Simulation summary

We ran RPBE on orthorhombic TiGeSb in Pnma (compare: structure) and found that its DFT-RPBE band gap energy E$_g$ is 0.00 eV. When Th2N2Te in P-3m1 (compare: structure) is calculated with RPBE, the DFT-RPBE band gap energy E$_g$ is 0.76 eV. We ran RPBE on tetragonal BaAl$_4$ in I4/mmm (compare: mixture) and found that its DFT-RPBE band gap energy E$_g$ is 0.00 eV. When hexagonal LaNiIn in P$\bar{6}$2m (compare: structure) is calculated with RPBE, the DFT-RPBE band gap energy E$_g$ is 0.00 eV.